1. Al$_{3}$PAs$_{2}$ (11$\bar{2}$0) surface (space group P3m1, No. 156), 8.0 Å thick film: PET-OMat-S (machine-learned potential) surface formation energy 0.74 J m⁻²
2. D019 Ni$_{3}$Sn (0001) surface, 8.4 Å thick film: DFT (LDA) surface formation energy 1.80 J m⁻²
3. MgO (110) surface, 4.5 Å thick film: PBE+D3(BJ) (remark: doubtful: it includes the strain energy of another functional's geometry) surface formation energy 2.90 J m⁻²; vs lab value: MgO (Fm-3m): mean surface energy = 1 J/m² (298 K)
4. MgZnO$_{2}$ (11$\bar{2}$0) surface (space group P3m1, No. 156), 8.2 Å thick film: BLYP (remark: doubtful: it includes the strain energy of another functional's geometry) surface formation energy 1.05 J m⁻²
5. Co$_{2}$Ni$_{2}$Cu (001) surface (space group Immm, No. 71), 6.2 Å thick film: MACE-MPA-0 (machine-learned potential) surface formation energy 2.71 J m⁻²
6. Hf$_{2}$TiN$_{3}$ (001) surface (space group Immm, No. 71), 18.7 Å thick film: DFT-PBEsol surface formation energy 3.16 J m⁻²
7. hexagonal GaVC₂ (112̄0) (space group P6₃mc, no. 186), 5.0 Å thin film: DFT-PBEsol surface formation energy 2.09 J m⁻²
8. BiPd (11$\bar{2}$0) surface (space group P6$_{3}$/mmc, No. 194), 6.4 Å thick film: PET-MAD-S 1.6 (machine-learned potential) surface formation energy 0.80 J m⁻²